Simulation summary

SiS2, Ga substituting for Si in a sheet, 1 in 8 by PBE+D3 (remark: doubtful: it includes the strain energy of another functional's geometry) → substitution energy 1.5 eV
alpha-aluminum oxide (#167), Sn substituting for Al, substituted fraction x = 1/16 by GGA-PBEsol (remark: doubtful: it includes the strain energy of another functional's geometry) → substitution energy 6.7 eV